Simulation summary

Formula	Symmetry	Case	lab value	Method	Remark	Result
PdTe2Se3	Pm	-	-	GGA-PBEsol	-	near-Fermi-level density of states (DOS, window half-width ≈ 0.4 eV) 0.386 states/eV per atom; G_VRH 21.34 GPa; E_VRH 55.65 GPa; highest Γ-point phonon frequency of the simulation cell 212.3 1/cm; Poisson's ratio (Voigt–Reuss–Hill average) 0.304; polycrystalline longitudinal sound velocity 3.321 km/s
Pd2InF8	C2/m	-	-	DFT-LDA	-	near-Fermi-level density of states (DOS, window half-width ≈ 0.4 eV) 0.259 states/eV per atom
CrFe5Ir2N2	I4/mmm	-	-	r²SCAN	doubtful: two programs disagree under PBEsol	near-Fermi-level density of states (DOS, window half-width ≈ 0.4 eV) 0.650 states/eV per atom
NbIr3	R-3m	-	-	TPSS	-	near-Fermi-level density of states (DOS, window half-width ≈ 0.4 eV) 0.430 states/eV per atom
Hf2TiRh3Ni2B	Amm2	-	-	vdW-DF2	-	near-Fermi-level density of states (DOS, window half-width ≈ 0.4 eV) 0.566 states/eV per atom; enthalpy of mixing ΔH_mix from the P-62m end members Hf3Rh3Ni2B and Ti3Rh3Ni2B 10.13 meV per atom
CuNiAuIn2	Cm	-	-	r²SCAN	-	near-Fermi-level density of states (DOS, window half-width ≈ 0.4 eV) 0.403 states/eV per atom; highest Γ-point phonon frequency of the simulation cell 234.5 1/cm
Ti5S2Se6Te2	P3m1	-1% biaxial strain in the (0001) plane	-	HSE	-	near-Fermi-level density of states (DOS, window half-width ≈ 0.4 eV) 0.240 states/eV per atom
ReRh2Al3	P4/mmm	-	-	GGA-PBEsol	-	near-Fermi-level density of states (DOS, window half-width ≈ 0.4 eV) 0.533 states/eV per atom; highest Γ-point phonon frequency of the simulation cell 402.4 1/cm
Sn2GeSi9	P3m1	-	-	AM05	-	near-Fermi-level density of states (DOS, window half-width ≈ 0.4 eV) 0.131 states/eV per atom
fluorite-type CoSi2	-	-	Young's modulus 160 GPa, C11 225 GPa (single crystal, 298 K, ultrasonic), C12 138 GPa (single crystal, 298 K, ultrasonic), C44 84 GPa (single crystal, 298 K, ultrasonic)	GGA-PBEsol	-	near-Fermi-level density of states (DOS, window half-width ≈ 0.4 eV) 0.324 states/eV per atom; G_VRH 81.80 GPa; E_VRH 215.4 GPa; single-crystal elastic constant C11 274.2 GPa; single-crystal elastic constant C12 156.6 GPa; single-crystal elastic constant C44 102.0 GPa
MnVCo6Ga4	C2/m	-	-	r²SCAN	doubtful	near-Fermi-level density of states (DOS, window half-width ≈ 0.4 eV) 0.498 states/eV per atom; spin polarization around the Fermi energy 13.28 %; highest Γ-point phonon frequency of the simulation cell 306.8 1/cm; maximum local spin moment 3.332 μB; enthalpy of mixing ΔH_mix from the Cmmm end members MnCo3Ga2 and VCo3Ga2 -16.66 meV per atom
Ag2NiSnS4	Fmm2	-	-	r²SCAN	-	near-Fermi-level density of states (DOS, window half-width ≈ 0.4 eV) 0.218 states/eV per atom; highest Γ-point phonon frequency of the simulation cell 330.5 1/cm; maximum local spin moment 1.369 μB
W2TiMoSe8	Pmm2	-	-	DFT-LDA	-	near-Fermi-level density of states (DOS, window half-width ≈ 0.4 eV) 0.359 states/eV per atom
W2TiMoTe8	P-6m2	-0.75% [11-20] uniaxial strain	-	rVV10	-	near-Fermi-level density of states (DOS, window half-width ≈ 0.4 eV) 0.327 states/eV per atom; strain-induced change in total energy 0.391 meV per atom; uniaxial stress σ (positive in tension) -0.629 GPa
Nb7MoC4	P3m1	-	-	GGA-PBEsol	-	near-Fermi-level density of states (DOS, window half-width ≈ 0.4 eV) 0.492 states/eV per atom; G_VRH 103.9 GPa; E_VRH 272.2 GPa; highest Γ-point phonon frequency of the simulation cell 658.5 1/cm; enthalpy of mixing ΔH_mix from the P-3m1 end members Mo2C and Nb2C -10.04 meV per atom; Poisson's ratio (Voigt–Reuss–Hill average) 0.309
HfRuSb	F-43m	-	-	HSEsol	-	near-Fermi-level density of states (DOS, window half-width ≈ 0.4 eV) 0.863 states/eV per atom